- Sc2TiO5 (Cmc21), (110) face: DFT-r2SCAN ionization energy 6.41 eV
- AgPbI3 (Cmc21), (010) face: r²SCAN+rVV10 ionization energy 6.44 eV
- Rb2S3 (rubidium trisulfide) (Cmc21), (110) face: r²SCAN+rVV10 ionization energy 3.76 eV
- Cs2KMoF6 (Fm-3m), (111) face: r²SCAN+U ionization energy 3.23 eV
- RhBO3 (R-3c), (10-14) face: DFT-r2SCAN ionization energy 6.33 eV
- BiMg2O2(AsO4) (Cmcm), (130) face: DFT-r2SCAN ionization energy 5.87 eV
- Li2EuSiTe4 (I-42m), (100) face: DFT-r2SCAN ionization energy 4.68 eV
- CaBiTaO5 (Pbca), (001) surface: DFT-r2SCAN ionization energy 6.52 eV